Calculated properties

| Formula | Symmetry | Case | Functional | Remark | Substitution energy [eV] |
|---|---|---|---|---|---|
| fluorite-type PtSn2 | Fm-3m | W substituting for Pt, 1 in 8 | PET-OMat-S (machine-learned potential) | - | 2.79 |
| TiSnS4 (titanium tin sulfide) | Pnc2 | Al_Sn, substitution level 1/4 | GAM | doubtful: it includes the strain energy of another functional's geometry | 0.16 |
| HgAl2S4 (mercury aluminum sulfide) | I-4 | Ge_Al (site 2 of 2), substitution level 1/16 | optPBE-vdW | doubtful: it includes the strain energy of another functional's geometry | 3.15 |
| Nb-Pt-Pd compound Nb2PtPd9 | P4/mmm | Au_Pd (site 3 of 4), substitution level 1/18 | MS2 | doubtful: it includes the strain energy of another functional's geometry | 0.66 |
| MnNiN2 (manganese nickel nitride) | I-42d | Pt_Ni, substitution level 1/8 | rMS-RPBEl | doubtful: it includes the strain energy of another functional's geometry | 1.32 |
| YZrCo2 | P4/mmm | W substituting for Zr, 1 in 8 | HSE06 | doubtful: it includes the strain energy of another functional's geometry | 1.81 |
| HfZrGe2As2 | P4mm | Sb_As (5-fold site), substitution level 1/8 | r²SCAN+rVV10+SOC | - | 0.78 |
| In4PAsSb2 | P3m1 | Bi_As, substitution level 1/4 | MACE-MPA-0+D3(BJ) (machine-learned potential) | - | 0.68 |
| ST12 Ge | - | Ni_Ge (site 1 of 2), substitution level 1/48 | r2SCAN | doubtful | 1.55 |
| L12 Pt3In | Pm-3m | Ge substituting for In, 1 in 8 | LDA | doubtful: it includes the strain energy of another functional's geometry | 0.29 |
| CaCuO2 | P4/mmm | Ga substituting for Cu, 1 in 8 | r2SCAN | - | -1.66 |
| LaYRuPd | F-43m | Ag substituting for Ru, 1 in 8 | PBEsol | doubtful | -0.34 |